First-principles data

crystal, symmetry, case, experiment, method, result
TaMoSe4, P-6m2, "[11-20] axis strained by +3%, remaining dimensions unchanged", -, PBE+D3(BJ), nearest-neighbor distance averaged over all atoms 2.560 Å; minimum first-shell coordination distance d_min of Ta 2.579 Å; largest Ta–ligand distance in the first coordination shell 2.599 Å
wurtzite BeO, P63mc, -, "band gap 10.5 eV (wurtzite, approximate value)", revPBE+D3(BJ), calculated E_gap 7.40 eV